Crystal  System  Functional  Remark  Result
an isolated pair of neutral Sc and Bi atoms  lowest electronic state found, spin-unrestricted  scalar-relativistic r²SCAN  -  expectation value of S² (1.3 Å apart) 2.01; expectation value of S² (1.4 Å apart) 2.01; expectation value of S² (1.5 Å apart) 2.01; expectation value of S² (1.6 Å apart) 2.01; expectation value of S² (1.8 Å apart) 0.61; expectation value of S² (2 Å apart) 0.08
free pair of neutral gallium and xenon atoms  spin-polarized (unrestricted), lowest state found  scalar-relativistic r²SCAN  -  expectation value of S² (2.2 Å apart) 0.76; expectation value of S² (2.4 Å apart) 0.76; expectation value of S² (2.6 Å apart) 0.76; expectation value of S² (2.8 Å apart) 0.76; expectation value of S² (3 Å apart) 0.76; expectation value of S² (3.25 Å apart) 0.76
free pair of neutral argon and strontium atoms  spin-polarized (unrestricted), lowest state found  scalar-relativistic r²SCAN  -  expectation value of S² (0.25 Å apart) 0.00; expectation value of S² (0.3 Å apart) 0.00; expectation value of S² (0.35 Å apart) 0.00; expectation value of S² (0.4 Å apart) 2.00; expectation value of S² (0.45 Å apart) 0.00; expectation value of S² (0.5 Å apart) 0.00
free pair of neutral fluorine and germanium atoms  spin-polarized (unrestricted), lowest state found  scalar-relativistic r²SCAN  -  expectation value of S² (0.15 Å apart) 3.75; expectation value of S² (0.2 Å apart) 0.76; expectation value of S² (0.25 Å apart) 0.76; expectation value of S² (0.3 Å apart) 0.75; expectation value of S² (0.35 Å apart) 0.75; expectation value of S² (0.4 Å apart) 0.75
free pair of neutral argon and cadmium atoms  spin-polarized (unrestricted), lowest state found  scalar-relativistic r²SCAN  the basis may hold a barely bound electron too tightly  expectation value of S² (0.45 Å apart) 1.00
free pair of neutral chromium and iodine atoms  spin-polarized (unrestricted), lowest state found  scalar-relativistic r²SCAN  -  expectation value of S² (0.3 Å apart) 0.75; expectation value of S² (0.35 Å apart) 1.76; expectation value of S² (0.4 Å apart) 4.54; expectation value of S² (0.45 Å apart) 3.76; expectation value of S² (0.5 Å apart) 3.76; expectation value of S² (0.6 Å apart) 3.76
free pair of neutral antimony and xenon atoms  spin-polarized (unrestricted), lowest state found  scalar-relativistic r²SCAN  -  expectation value of S² (0.8 Å apart) 3.77; expectation value of S² (0.9 Å apart) 3.76; expectation value of S² (1 Å apart) 0.76; expectation value of S² (1.1 Å apart) 0.76; expectation value of S² (1.2 Å apart) 0.76; expectation value of S² (1.3 Å apart) 0.76
free pair of neutral neon and selenium atoms  spin-polarized (unrestricted), lowest state found  scalar-relativistic r²SCAN  -  expectation value of S² (1.6 Å apart) 0.00; expectation value of S² (1.8 Å apart) 0.00; expectation value of S² (2 Å apart) 2.01; expectation value of S² (2.2 Å apart) 2.01; expectation value of S² (2.4 Å apart) 2.01; expectation value of S² (2.6 Å apart) 2.01